DFT results

Mg4STe3 [Pmm2], As substituting for S, 1 in 4 by r2SCAN+D3(BJ)-ATM (remark: doubtful: it includes the strain energy of another functional's geometry) -> substitution energy E_sub 3.1 eV
HfTaSi2C4 [P3m1] by PET-OMat-S (machine-learned potential) -> compression modulus 179 GPa
Se2 Ta1 [Cm, no. 8], iodine substitutional on selenium (ISe) (site 1 of 2), sublattice concentration 1/24 by DFT-LDA -> electronic DOS in a window of about ±0.4 eV centered on the Fermi energy 0.565 states/eV per atom
Mo4SSe6Te [P3m1], neutral Te interstitial, 48-atom cell, from the pure elements by optB88-vdW (remark: doubtful: it includes the strain energy of another functional's geometry) -> energy of formation 3.9 eV
Hf1 Pb2 Pt5 [I4/mmm, no. 139] by rSCAN -> electronic DOS in a window of about ±0.4 eV centered on the Fermi energy 0.450 states/eV per atom
Ni2 Ti1(101̄0) surface [P6₃/mmc, no. 194], slab thickness = 4.1 Å by HSE06 hybrid DFT -> electronic DOS in a window of about ±0.2 eV centered on the Fermi energy 0.854 states/eV per atom
Pt2Ag [P3], neutral Pt-on-Ag antisite (next to 3 Ag and 9 Pt), 36-atom cell by MGGAC -> electronic DOS in a window of about ±0.4 eV centered on the Fermi energy 0.783 states/eV per atom
In1 Sc2 Se1 [P6₃/mmc, no. 194], lead substitutional on indium (PbIn), sublattice concentration 1/8 by r2SCAN meta-GGA -> electronic DOS in a window of about ±0.4 eV centered on the Fermi energy 0.537 states/eV per atom
Ga3Al4As6Sb [Imm2], neutral Al interstitial, 28-atom cell, from the pure elements by r2SCAN+rVV10 (remark: doubtful: it includes the strain energy of another functional's geometry) -> energy of formation 3.0 eV
NbW3S3Se5 [P3m1], N substituting for S (site 1 of 3), 1 in 9 by rVV10 -> substitution energy E_sub 1.7 eV
Pd14 Sn1 Ti1 [P4/mmm, no. 123], neutral missing palladium atom (VPd) (site 1 of 5), 32-atom cell, μi = μi(pure element) by r2SCAN+D3(BJ)-ATM -> energy of formation 1.6 eV
Bi2 Hf3 Zn1 Zr3 [P31m, no. 157], neutral hafnium-on-bismuth antisite defect (HfBi), 27-atom supercell by r2SCAN meta-GGA -> electronic DOS in a window of about ±0.4 eV centered on the Fermi energy 0.669 states/eV per atom
C6 Nb3 Si2 W1 [P3m1, no. 156], tin substitutional on silicon (SnSi) (site 1 of 2), sublattice concentration 1/6 by optB88-vdW (remark: doubtful: it includes the strain energy of another functional's geometry) -> substitution energy E_sub 1.2 eV
rock-salt CrN [Fm3̄m, no. 225], zinc substitutional on chromium (ZnCr), sublattice concentration 1/16 by r2SCAN meta-GGA (remark: not the ground state) -> unit cell dimension a 4.187 Å, average of the 6 shortest interatomic distances from the doping site 2.166 Å, relative change in volume per atom 0.351 %
Ag1 Ga2 Pt2(100) surface [P4/mbm, no. 127], slab thickness = 7.4 Å by GGA-PBEsol -> γ_surf 1.6 J/m²
Hf1 Pt1 Sr1(100) surface [P4/nmm, no. 129], slab thickness = 9.3 Å by GGA-PBEsol -> electronic DOS in a window of about ±0.2 eV centered on the Fermi energy 1.273 states/eV per atom
Cr4 Cu1 Ga1 S8 [F4̄3m, no. 216], neutral missing chromium atom (VCr), 28-atom supercell by HSE06 hybrid DFT (remark: not the ground state) -> theoretical widest band gap in the vicinity of the Fermi level 0.537 eV, theoretical E_LUMO − E_HOMO 0.537 eV, total magnetic moment per cell 18 μ_B, maximum atom-resolved spin moment 3.048 μ_B
Cr1 Cu1 O3 S1 Sr2(100) surface [P4/nmm, no. 129], slab thickness = 3.9 Å by r2SCAN meta-GGA -> γ_surf 1.0 J/m²
Ga2 Ir1 La1 Pd1 [P4/nmm, no. 129], neutral missing palladium atom (VPd), 30-atom supercell by HSE06 hybrid DFT -> electronic DOS in a window of about ±0.4 eV centered on the Fermi energy 0.541 states/eV per atom
Cu1 K2 P1 [Cmcm, no. 63], neutral missing potassium atom (VK), 32-atom supercell by GGA-PBEsol (remark: doubtful: the moment doesn't fit the electron count, so bands are partly filled on this k-mesh) -> total magnetic moment per cell 0.897 μ_B, maximum atom-resolved spin moment 0.046 μ_B
Cu3 Ge4 Mn1 Sr2 [C222, no. 21], yttrium substitutional on strontium (YSr), sublattice concentration 1/6 by r2SCAN meta-GGA -> electronic DOS in a window of about ±0.4 eV centered on the Fermi energy 0.364 states/eV per atom, spin polarisation in the vicinity of the Fermi level 15.07 %, maximum atom-resolved spin moment 3.882 μ_B
MgCd4HgTe6 [Cm], neutral Mg interstitial, 36-atom cell, from the pure elements by PET-MAD-S 1.6 (machine-learned potential) -> energy of formation -0.3 eV
Ge3 N1 Ti5 [P6₃/mcm, no. 193], sulfur substitutional on nitrogen (SN), sublattice concentration 1/4 by HSE12s (remark: doubtful: the average over energy may be far from the value at the Fermi level itself, and can even change the other way) -> electronic DOS in a window of about ±0.4 eV centered on the Fermi energy 0.415 states/eV per atom
Ga1 Mn1 Ru1 Ta1 [F4̄3m, no. 216] by GGA-PBEsol -> net magnetic moment μ 0.2 Bohr magnetons per atom